Formula; Space group; System; Theory; Remark; Result
isolated system of one neutral phosphorus atom and one neutral indium atom; -; lowest unrestricted SCF solution located; scalar-relativistic r2SCAN; -; "expectation value of the total spin-squared operator S² at r = 0.6 Å 0.29; expectation value of the total spin-squared operator S² at r = 0.7 Å 0.00; expectation value of the total spin-squared operator S² at r = 0.8 Å 0.00; expectation value of the total spin-squared operator S² at r = 0.9 Å 0.00; expectation value of the total spin-squared operator S² at r = 1 Å 0.00; expectation value of the total spin-squared operator S² at r = 1.1 Å 0.00"
amorphous Al2O3 with 7.2 OH per nm²; -; "reaction C4H7O2* + H* → C3H8 + CO2* at a full inhibitor layer of butanoic acid (bound by nPrCOOH + OH* → C4H7O2* + H2O; 4.5 per nm²), 1.11 nm² cell"; optB88-vdW//r2SCAN+rVV10; "r2SCAN+rVV10 missed its lab check on layers' densities and losses; a product that is written as adsorbed lies loose; one patch of a glass that a learned potential made; other bonds change too; the slab has a lower form"; "reaction energy to the adsorbed products 0.43 eV; reaction energy to the separated products 0.79 eV; gaseous product desorption energy 0.36 eV"
Ir; Fm-3m; O diffusing interstitially, exposed to O2 at 1 bar, extrapolated from infinite dilution, ignoring compound formation; RPBE + harmonic transition-state theory on rescaled r2SCAN geometries and vibrations; the same calculation in r2SCAN missed its lab check on diffusivities; "log₁₀ of the permeability Φ (atoms m⁻¹ s⁻¹) at 100 °C -47.4; log₁₀ of the permeability Φ (atoms m⁻¹ s⁻¹) at 400 °C -18.3; log₁₀ of the permeability Φ (atoms m⁻¹ s⁻¹) at 800 °C -4.8"
isolated system of one neutral cadmium atom and one neutral cesium atom; -; lowest-lying state found, taken as positive with the positive pole at Cs; scalar-relativistic r2SCAN; -; electric dipole moment at an internuclear distance of 3.75 Å 1.41 D
the gas-phase dissociative ionization e⁻ + CuCl(py) → CuCl + pyridine⁺ + 2 e⁻; -; py: pyridine; ωB97M-V//ωB97X-D3(BJ); not checked against measurements; thermochemical threshold at 0 K 10.96 eV
H/Si(100)-(2×1) at 1 ML coverage (one H on each dimerized Si); -; band of the bend of SiH bonded to three Si (2 modes per cell) at the reacting site after the step Si-H* + HfCp(NMe2)3 → Si-Hf(C5H5)(NMe2)2* + HNMe2, computational cell 1.2 nm² in area; rev-vdW-DF2; the product may have lower forms; intensity-weighted average harmonic wavenumber 606 cm^-1
the reactant complex of the gas-phase oxidative addition Mo(CH2CHCH2)Cp(CO) + HI → MoH(CH2CHCH2)CpI(CO); -; singlet; ωB97M-V//ωB97X-D3(BJ); not checked against measurements; enthalpy minus the summed enthalpies of the isolated reactants, all at 298 K -70.7 kJ/mol
the gas-phase dissociative ionization e⁻ + C6H5Cl → C6H4Cl⁺ (SMILES Clc1[c]cccc1) + H + 2 e⁻; -; parent molecule: chlorobenzene; ωB97M-V//ωB97X-D3(BJ); -; thermochemical threshold at 0 K 13.44 eV